crystal; symmetry; case; functional; result
Ta2Pt2SiGe; Pm, No. 6; -; HSE; density of states within about 0.2 eV of the Fermi level 0.263 states/eV per atom
Pt6Cu8SnPb; P-1, No. 2; (001)-plane biaxial strain: -0.5%; r²SCAN; "lattice constant a 4.656 Å; lattice constant b 7.154 Å; lattice constant c 7.310 Å; density 14.57 g/cm³; mean distance to the nearest neighbour 2.622 Å; shortest distance from Pt to its first shell of neighbours 2.566 Å"